Calculated properties

Al1 Bi1 Lu1 Te3 (P-3m1, trigonal) by HSE06 with spin-orbit coupling => HSE06 separation of the Weyl nodes closest to the Fermi level 0.00 Å⁻¹, log10 of the conduction electron concentration in cm⁻³ at room temperature (HSE06) 17.2
Co3 Ge4 Si3 (Im-3m, cubic) by HSE06 with spin-orbit coupling => HSE06 separation of the Weyl nodes closest to the Fermi level 0.00 Å⁻¹, log10 of the conduction electron concentration in cm⁻³ at room temperature (HSE06) 19.1